Simulation summary

| formula | space group | method | calculated energy gap [eV] |
|---|---|---|---|
| C$_{4}$NbSiTi$_{2}$ | P3m1, #156 | optB88-vdW | 0.00 |
| Al$_{3}$InO$_{4}$ | Amm2, #38 | HISS | 3.33 |